First-principles data

InVO₂ in R-3m, +3% shear deformation between [0001] and [1-100] by DFT-PBEsol -> magnetic moment 0.4 μB per atom